Relaxed structures from a DFT study of Fe on Ga's site next to Mg on Ga's site in Ga2O3 (C2/m); on the Ga site with 6 O at a mean 2.00 Å and the Ga site with 6 O at a mean 2.00 Å

They can include metastable forms, forms that only their symmetry keeps from distorting, and reference structures, such as a clean host or a free molecule. Many lattices were held, and may come from another functional. Learned potentials proposed many of the starting structures, and made any amorphous part.

A supercell with the defect (1 Fe, 66 Ga, 1 Mg and 102 O atoms, charge +1, net moment 3 μB), relaxed in HSE06:
170
Lattice="-3.3507 -4.5598 -11.2842 -1.3888 -12.1593 5.641 -10.8679 6.0797 -5.6454" pbc="T T T"
Ga -13.537 1.52 -15.27
O -13.056 -4.56 -13.495
O -13.07 -1.529 -13.497
O -13.075 1.517 -13.497
Ga -10.169 0 -12.953
Ga -10.168 -3.04 -12.945
O -9.181 -1.518 -12.66
O -9.184 -4.564 -12.649
Ga -13.404 -0.003 -12.354
Ga -13.404 -6.084 -12.338
Ga -13.405 -3.05 -12.339
O -11.513 -6.089 -11.654
O -11.516 -0.003 -11.663
O -5.395 -4.575 -11.64
O -11.513 -3.035 -11.647
O -13.569 -7.608 -10.93
O -7.447 -6.097 -10.907
O -13.568 -4.559 -10.937
O -7.443 -3.044 -10.917
O -13.572 -1.515 -10.927
Ga -11.669 -1.524 -10.255
Ga -11.671 1.521 -10.264
Ga -11.706 -10.641 -10.238
Ga -11.683 -7.598 -10.244
Ga -5.557 -6.063 -10.224
Ga -11.69 -4.553 -10.228
Ga -5.562 -3.032 -10.229
O -9.755 -7.605 -9.937
O -3.652 -6.09 -9.908
O -9.775 -4.553 -9.91
O -9.766 -1.515 -9.91
O -9.767 1.515 -9.91
Ga -8.808 -9.131 -9.614
Ga -8.798 -6.073 -9.607
Ga -8.781 -3.037 -9.618
Ga -8.768 0 -9.627
O -12.011 -12.169 -9.087
O -12.018 -9.118 -9.087
O -5.918 -7.607 -9.089
O -12.001 -6.085 -9.09
O -5.904 -4.558 -9.07
O -12.044 -3.019 -9.068
O -5.9 -1.515 -9.076
O -12.04 0.002 -9.107
O -12.052 3.019 -9.077
O -8.313 -12.147 -7.863
O -8.311 -9.12 -7.86
O -8.325 -6.079 -7.84
O -8.33 -3.038 -7.842
O -8.325 0 -7.848
Ga -11.537 0.002 -7.363
Ga -5.449 -13.681 -7.304
Ga -5.433 -10.643 -7.319
Ga -11.569 -9.12 -7.309
Ga -5.449 -7.602 -7.309
Ga -11.577 -6.081 -7.308
Ga -5.446 -4.559 -7.297
Ga -11.578 -3.038 -7.286
Ga -5.433 -1.514 -7.304
Ga -11.567 3.036 -7.312
O -4.449 -12.164 -7.041
O -10.571 -10.637 -7.027
O -4.455 -9.118 -7.021
O -10.578 -7.602 -7.028
O -4.459 -6.085 -7.015
O -10.588 -4.559 -7.019
O -4.46 -3.043 -6.995
O -10.583 -1.51 -7.012
O -10.583 1.516 -7.008
O -10.588 4.55 -7.002
Ga -8.662 -13.674 -6.697
Ga -8.66 -10.636 -6.686
Ga -8.676 -7.601 -6.688
Ga -8.682 -4.555 -6.687
Ga -2.544 -3.034 -6.696
Ga -8.661 -1.518 -6.687
Ga -8.653 1.52 -6.69
O -6.785 -13.679 -6.007
O -6.767 -10.628 -6.018
O -12.907 -9.137 -6.01
O -6.78 -7.601 -6.003
O -12.895 -6.1 -6
O -6.784 -4.559 -5.994
O -6.77 -1.529 -5.998
O -6.771 1.52 -6.004
O -8.826 -12.154 -5.292
O -8.828 -9.115 -5.284
O -8.85 -6.076 -5.276
O -2.707 -4.576 -5.278
O -8.833 -3.043 -5.275
O -2.702 -1.543 -5.282
O -8.82 0.001 -5.281
O -8.821 3.043 -5.283
Ga -6.935 -12.159 -4.598
Ga -6.935 -9.119 -4.593
Ga -13.08 -7.604 -4.598
Ga -6.975 -6.074 -4.608
Ga -6.943 -3.039 -4.594
Ga -6.929 -0.002 -4.596
Ga -6.924 3.032 -4.602
O -5.041 -15.2 -4.272
O -5.029 -12.162 -4.299
O -11.168 -7.614 -4.269
O -5.057 -6.073 -4.274
O -11.178 -4.556 -4.263
O -11.148 -1.507 -4.279
O -5.028 -0.011 -4.255
O -11.15 1.516 -4.294
O -5.006 -9.11 -4.226
O -5.019 -3.054 -4.218
Ga -4.046 -13.681 -3.984
Ga -4.021 -10.659 -3.965
Ga -10.167 -9.123 -3.984
Ga -4.061 -7.573 -4.037
Ga -10.2 -6.083 -3.982
Ga -4.05 -4.579 -4.015
Ga -10.177 -3.044 -3.985
Ga -4.027 -1.521 -3.982
Ga -10.149 0.002 -3.982
Ga -10.159 3.04 -3.99
O -7.285 -10.638 -3.452
O -7.278 -7.579 -3.439
O -7.268 -4.568 -3.421
O -7.279 -1.526 -3.435
O -7.267 1.521 -3.437
O -3.588 -13.692 -2.211
O -3.517 -10.696 -2.237
O -9.712 -9.12 -2.208
O -3.611 -7.365 -2.185
O -9.73 -6.082 -2.21
O -3.649 -4.669 -2.154
O -9.713 -3.043 -2.213
O -3.578 -1.533 -2.199
O -3.586 1.52 -2.201
Ga -6.82 -10.63 -1.673
Ga -6.84 -7.627 -1.668
Ga -6.824 -4.546 -1.657
Ga -6.826 -1.517 -1.663
O -5.839 -12.155 -1.379
O -5.863 -9.11 -1.406
O -5.76 -6.083 -1.353
O -11.979 -4.559 -1.377
O -5.82 -3.043 -1.373
Ga -3.917 -12.144 -1.067
Ga -10.061 -7.6 -1.053
Ga -10.065 -4.56 -1.058
Mg -3.932 -9.166 -1.013
Fe -3.932 -6.085 -1.028
Ga -3.94 -2.992 -1.008
Ga -3.925 0.014 -1.048
O -2.114 -6.051 -0.459
O -8.162 -7.576 -0.371
O -8.155 -4.574 -0.376
O -2.063 -3.08 -0.374
O -2.007 -9.07 -0.319
O -4.093 -7.428 0.324
O -4.108 -4.64 0.313
O -4.077 -10.7 0.393
O -10.231 -6.08 0.361
Ga -2.222 -10.649 1.042
Ga -2.173 -7.639 1.059
Ga -2.179 -4.542 1.06
O -6.384 -9.115 1.348
O -6.438 -6.075 1.347
Ga -5.413 -10.654 1.659
Ga -5.45 -7.578 1.661
O -2.54 -12.175 2.216
O -2.593 -9.112 2.21
O -2.507 -6.08 2.167
Ga -2.09 -12.164 3.985

A supercell with the defect (1 Fe, 66 Ga, 1 Mg and 102 O atoms, charge +1, net moment 5 μB), relaxed in HSE06:
170
Lattice="-3.3507 -4.5598 -11.2842 -1.3888 -12.1593 5.641 -10.8679 6.0797 -5.6454" pbc="T T T"
Ga -13.517 1.513 -15.267
O -13.045 -4.562 -13.494
O -13.048 -1.518 -13.498
O -13.051 1.521 -13.496
Ga -10.163 -3.036 -12.955
Ga -10.197 0.015 -12.963
O -9.168 -1.497 -12.689
O -9.189 -4.563 -12.644
Ga -13.397 -6.079 -12.338
Ga -13.382 -3.038 -12.339
Ga -13.392 0.001 -12.335
Ga -7.304 -1.596 -12.212
O -11.495 -3.039 -11.65
O -11.514 -6.081 -11.649
O -5.393 -4.561 -11.639
O -11.511 -0.003 -11.646
O -13.581 -7.601 -10.932
O -7.445 -6.091 -10.912
O -13.562 -4.557 -10.93
O -7.444 -3.068 -10.89
O -13.552 -1.521 -10.93
Ga -11.702 -10.631 -10.246
Ga -11.709 -7.592 -10.247
Ga -5.547 -6.09 -10.234
Ga -11.684 -4.557 -10.241
Ga -5.542 -3.058 -10.212
Ga -11.674 -1.517 -10.238
Ga -11.666 1.524 -10.243
O -9.766 -10.604 -9.87
O -9.797 -7.583 -9.925
O -3.641 -6.083 -9.909
O -9.77 -4.567 -9.885
O -9.764 -1.523 -9.919
O -9.736 1.529 -9.939
Ga -8.791 -9.071 -9.636
Ga -8.792 -6.086 -9.637
Ga -8.795 -3.043 -9.603
Ga -8.77 -0.005 -9.625
O -12.031 -12.162 -9.101
O -12.05 -9.112 -9.102
O -5.891 -7.603 -9.069
O -12.043 -6.072 -9.087
O -5.907 -4.577 -9.066
O -12.016 -3.039 -9.08
O -5.876 -1.524 -9.088
O -12.005 0.006 -9.079
O -12.021 3.036 -9.079
O -8.368 -12.181 -7.937
O -8.342 -8.903 -7.82
O -8.359 -6.132 -7.823
O -8.321 -3.046 -7.838
O -8.324 -0.001 -7.849
Ga -5.414 -10.634 -7.278
Ga -11.603 -9.137 -7.325
Ga -5.406 -7.597 -7.303
Ga -11.605 -6.075 -7.311
Ga -5.43 -4.564 -7.297
Ga -11.565 -3.042 -7.304
Ga -5.438 -1.519 -7.308
Ga -11.559 -0.001 -7.302
Ga -11.569 3.039 -7.303
O -10.6 -10.64 -7.078
O -4.435 -12.164 -7.022
O -4.422 -9.117 -7.022
O -10.63 -7.602 -7.024
O -4.431 -6.073 -7.011
O -10.58 -4.571 -7.02
O -4.454 -3.041 -7.012
O -10.574 -1.524 -7.009
O -10.575 1.521 -7.016
O -10.582 4.56 -7.02
Fe -8.698 -7.581 -6.666
Ga -8.68 -4.534 -6.676
Ga -2.541 -3.043 -6.687
Ga -8.663 -1.51 -6.685
Ga -8.666 1.522 -6.697
Mg -8.698 -10.574 -6.572
O -6.785 -13.666 -6.036
O -6.744 -10.626 -5.99
O -12.916 -9.118 -6.004
O -6.719 -7.581 -5.985
O -12.925 -6.07 -6.001
O -6.792 -4.588 -6.013
O -6.778 -1.531 -6.006
O -6.782 1.521 -6.011
O -8.826 -12.224 -5.276
O -8.83 -8.977 -5.272
O -8.855 -6.153 -5.339
O -2.692 -4.558 -5.28
O -8.833 -3.062 -5.275
O -2.716 -1.518 -5.275
O -8.828 -0.007 -5.28
O -8.84 3.037 -5.287
Ga -6.938 -12.146 -4.611
Ga -6.901 -9.111 -4.609
Ga -13.094 -7.597 -4.594
Ga -6.883 -6.093 -4.606
Ga -6.939 -3.045 -4.591
Ga -6.94 -0.002 -4.597
Ga -6.965 3.034 -4.605
O -5.027 -15.207 -4.276
O -5.028 -12.161 -4.27
O -5.004 -9.12 -4.257
O -11.186 -7.593 -4.273
O -4.994 -6.076 -4.256
O -11.161 -4.558 -4.281
O -5.031 -3.049 -4.268
O -11.159 -1.518 -4.263
O -5.032 0.004 -4.261
O -11.164 1.511 -4.263
Ga -4.045 -13.683 -3.978
Ga -4.029 -10.649 -3.985
Ga -10.181 -9.093 -3.973
Ga -4.013 -7.603 -3.985
Ga -10.197 -6.088 -3.984
Ga -4.016 -4.553 -3.978
Ga -10.173 -3.04 -3.976
Ga -4.054 -1.522 -3.979
Ga -10.161 -0.001 -3.978
Ga -10.174 3.034 -3.982
O -7.307 -10.622 -3.451
O -7.289 -4.585 -3.455
O -7.26 -7.589 -3.448
O -7.279 -1.527 -3.439
O -7.28 1.518 -3.439
O -3.592 -13.681 -2.202
O -3.578 -10.65 -2.207
O -9.71 -9.111 -2.208
O -3.56 -7.602 -2.212
O -9.707 -6.083 -2.225
O -3.572 -4.558 -2.199
O -9.704 -3.043 -2.21
O -3.586 -1.53 -2.205
O -3.605 1.52 -2.181
Ga -6.836 -10.63 -1.675
Ga -6.828 -7.597 -1.679
Ga -6.83 -4.569 -1.674
Ga -6.826 -1.524 -1.663
O -5.851 -12.151 -1.377
O -5.837 -9.115 -1.373
O -5.833 -6.083 -1.352
O -11.963 -4.566 -1.387
O -5.839 -3.05 -1.379
Ga -3.916 -9.13 -1.073
Ga -10.06 -7.596 -1.051
Ga -3.911 -6.08 -1.071
Ga -10.054 -4.562 -1.059
Ga -3.943 -12.162 -1.044
Ga -3.925 -3.045 -1.047
Ga -3.925 -0.023 -1.049
O -2.035 -9.12 -0.358
O -8.156 -7.591 -0.367
O -8.167 -4.568 -0.374
O -2.039 -3.042 -0.357
O -2.033 -6.078 -0.35
O -4.078 -7.595 0.327
O -10.228 -6.084 0.345
O -4.103 -10.626 0.368
O -4.093 -4.557 0.38
Ga -2.218 -10.636 1.046
Ga -2.191 -7.594 1.048
Ga -2.204 -4.564 1.06
O -6.435 -9.125 1.365
Ga -5.479 -7.595 1.485
Ga -5.429 -10.639 1.679
O -2.561 -12.15 2.21
O -2.572 -9.101 2.212
O -2.592 -6.09 2.236
Ga -2.094 -12.162 3.982
Ga -2.069 -9.124 3.979
